[PBEsol] AuSnSbTe3 (0 1 0) surface [P21/m, no. 11], 8.6 Å thin film: calculated direct gap E_g,dir = 0.629 eV
[HISS] LaAgAl4Ge2 [R-3m], (10-10) surface, 4.9 Å film (remark: doubtful: it includes the strain energy of another functional's geometry): surface formation energy = 1.16 J/m^2
[r²SCAN+rVV10] calcium tin oxide Ca2SnO4 [Pbam, no. 55], (1 0 0) surface plane, 8.6 Å thin film: conduction band minimum below the vacuum level = 3.81 eV
[PBEsol] silver gold aluminum oxide AgAuAl2O4 [P-6m2, no. 187], (11-20) surface plane, 5.8 Å thin film: conduction band minimum below the vacuum level = 3.92 eV
[LDA] Pd-In compound Pd2In3 [P-3m1, no. 164], Nb on the Pd site (Nb_Pd), 16.7% Nb doping: density of states N(E) averaged over approximately E_F ± 0.4 eV = 0.468 states/eV per atom
[TPSS] HgTeSe2 [C2/m], sheet, 5 layers: conduction band minimum below the vacuum level = 4.39 eV
[PBEsol] GaPOS3 [P1, no. 1], neutral vacancy on the Ga sublattice (V_Ga), 36-atom supercell, elemental reference states: formation enthalpy = 4.20 eV
[PBEsol] Ce2TeSeCl2 [P4mm]: mass per unit volume = 6.218 g cm⁻³, average nearest-neighbor distance = 2.981 Å, average distance from Te to its 13 nearest neighbors = 3.490 Å, average distance from Se to its 13 nearest neighbors = 3.480 Å
[r2SCAN] triclinic CuWO4 [P-1, no. 2], Sc on the W site (Sc_W), 1 in every 4 substituted (remark: not the ground state): maximum spin magnetic moment on a single atom = 0.999 μB
[PBEsol] Fe-Ni-Al compound Fe2NiAl3 [P4/mmm, no. 123]: density of states N(E) averaged over approximately E_F ± 0.4 eV = 0.799 states/eV per atom, DOS spin polarization near E_F = -37.70 %, maximum spin magnetic moment on a single atom = 0.480 μB
[rSCAN] Zr-Pd-Hg compound ZrPd3Hg4 [I4/mmm, no. 139] (remark: doubtful: it includes the strain energy of another functional's geometry): E_f = -0.08 eV/atom
[r²SCAN+D3(BJ)] AgCrO3F [C2/m, no. 12], free-standing 2D crystal, layer count 2: conduction-band effective mass = 2.74 m_0
[LDA] aluminum telluride AlTe [Fm-3m, no. 225]: atomic volume = 23.7 Å3/atom
[MGGAC] InAl7P4As4 [Pm], neutral P vacancy (site 4 of 4), 32-atom cell (remark: doubtful): total spin magnetic moment of the cell = 0.333 μB, maximum spin magnetic moment on a single atom = 0.039 μB
[r2SCAN] ordered Cd0.6Hg0.4S0.4Te0.6 [Cm, no. 8]: E_f = -0.43 eV/atom
[HSE06] Y-Pt-Al compound YPt5Al2 [I4/mmm, no. 139], (1 0 0) surface plane, 8.1 Å thin film: density of states N(E) averaged over approximately E_F ± 0.2 eV = 0.341 states/eV per atom
[r2SCAN] Fe-Co-Pt-Ni compound Fe6Co4PtNi [P4mm, no. 99]: density of states N(E) averaged over approximately E_F ± 0.4 eV = 0.576 states/eV per atom, DOS spin polarization near E_F = -55.75 %, maximum spin magnetic moment on a single atom = 3.274 μB
[optB88-vdW] LiAlP2S6, Te on the P site (Te_P) in a sheet, 1 in every 8 substituted: total spin magnetic moment of the cell = 1 μB, maximum spin magnetic moment on a single atom = 0.373 μB
[r2SCAN] strontium boride SrB6 [Pm-3m, no. 221], (1 1 0) surface plane, 8.9 Å thin film: surface formation energy = 3.03 J/m^2
[LDA] Ir-Ni-Cu-Al compound Ir2NiCu2Al3 [Cmm2, no. 35], neutral N at an interstitial site (N_i), 32-atom supercell, elemental reference states (remark: doubtful: it includes the strain energy of another functional's geometry): formation enthalpy = 0.56 eV
[MACE-MPA-0 (machine-learned potential)] IrNi3CuAl5 [P4mm]: wavenumber of the lowest-lying optical phonon at the Brillouin zone centre (negative if imaginary) = 70.18 cm⁻¹
[TM] SnPtTa4Te12 [P-1] (remark: doubtful: it includes the strain energy of another functional's geometry): E_f = -0.35 eV/atom
[TM] barium lanthanum copper oxide Ba2LaCu3O7 [P4mm, no. 99], Br on the O site (Br_O) (site 3 of 4), 1 in every 28 substituted: density of states N(E) averaged over approximately E_F ± 0.4 eV = 0.352 states/eV per atom
[r²SCAN+rVV10] ordered In0.25Ga0.75Te0.25Se0.75 [P3m1, no. 156], Sb on the Se site (Sb_Se) (site 2 of 3), 1 in every 12 substituted (remark: doubtful: it includes the strain energy of another functional's geometry): ΔE_sub = 1.66 eV
[HSE06] 24R-SiC [R3m, no. 160]: calculated widest gap in the density of states around E_F = 2.614 eV, calculated energy gap between occupied and unoccupied states = 2.614 eV [expt.: band gap 2.73 eV (24R, 8 K, exciton energy gap)]
[HSE06] copper indium antimonide CuIn2Sb2 [P21/c, no. 14]: density of states N(E) averaged over approximately E_F ± 0.2 eV = 0.307 states/eV per atom
[HSE12s] palladium nickel boride PdNi2B [Cmcm, no. 63], Cl on the B site (Cl_B), 1 in every 6 substituted (remark: doubtful: it relaxed to a cell whose proportions differ from the given one's by over 8%): density of states N(E) averaged over approximately E_F ± 0.4 eV = 0.350 states/eV per atom
[AM05] MnPd10 [C2/m], (100) surface, 13.4 Å film: WF = 4.69 eV
[BLYP] Ru-Cu-Al compound Ru2CuAl3, (010) surface slab, ~12 Å slab cut parallel to the {110} planes of the cubic parent structure: density of states N(E) averaged over approximately E_F ± 0.2 eV = 0.349 states/eV per atom
[LAK] strontium vanadium oxide SrV3O7 [Pmmn, no. 59], Fe on the vanadium site (Fe_V) (10-fold site), 16.7% Fe doping: total spin magnetic moment of the cell = 9 μB, maximum spin magnetic moment on a single atom = 3.950 μB
[PBEsol] KLaSSe [R3m]: wavenumber of the lowest-lying optical phonon at the Brillouin zone centre (negative if imaginary) = 93.40 cm⁻¹
[HSE12] Eu2CN2Cl2 (1 0 0) surface [C2/m, no. 12], 9.4 Å thin film: maximum spin magnetic moment on a single atom = 6.870 μB